r²SCAN+rVV10 predicts that C₂H₁₂Ga₂N₂ (space group P2₁/c) (at a pressure of 4 GPa) has an electron effective mass m* of 1.28 m0.

LDA gives strontium tantalum fluoride (SrTaF₇) (space group P2₁/m) (remark: doubtful) an electron effective mass m* of 4.98 m0.

GLLB-SC predicts that C₁₂H₁₄Cl₄N₄O₂Pt (space group P1̄) (at a pressure of 4.5 GPa) has an electron effective mass m* of 2.63 m0.

r2SCAN predicts that Li3AsS3Te (space group R3m) has an electron effective mass m* of 0.67 m0.

r²SCAN+D3(BJ) gives C₂Br₃N (space group P2₁/c) (at a pressure of 1.5 GPa) an electron effective mass m* of 2.07 m0.

LDA gives h-BN (-3.6% axial strain in the [11̄00] direction) an electron effective mass m* of 0.51 m0.

HSE06 gives PbB₂HfO₆ (space group R3̄) (remark: doubtful) an electron effective mass m* of 0.98 m0.

HSE06 gives zinc-blende MgSe (space group F-43m) (+1.12% shear strain between [001] and [110]) an electron effective mass m* of 0.20 m0.

optPBE-vdW predicts that In₂AsPS₆ (space group Pmmn) has an electron effective mass m* of 1.13 m0.

HSE06+D3 gives CSe₂ (space group P4₂/mnm) an electron effective mass m* of 1.23 m0.

HSE06+D3 gives C6H10Br2N2Pt (space group P21/c) (at 4 GPa) (remark: doubtful) an electron effective mass m* of 6.01 m0.

GLLB-SC predicts that SO₂ (space group Aea2) (at a pressure of 0.5 GPa) has an electron effective mass m* of 3.04 m0.

GFN1-xTB (tight binding) predicts that 87R-SiC ((0001) in-plane biaxial strain of +2.4%) has an electron effective mass m* of 0.63 m0. As measured, unstrained SiC (alpha, wurtzite, P63mc) has an electron mass of 0.6 m_e (300 K).

PBEsol predicts that ordered Ge₀.₂₅Sn₀.₇₅O₂ (space group P2/m) has an electron effective mass m* of 0.18 m0.

r2SCAN gives SrHgS₂O₈ (space group R3̄) an electron effective mass m* of 0.90 m0.

rSCAN predicts that SrBF₅ (space group Pmn2₁) has an electron effective mass m* of 0.61 m0.